Simulation summary

In7GaP5Sb3 (R3m, no. 160), with the lattice vectors of In7GaAs5Sb3 by HISS → theoretical bandgap 0.00 eV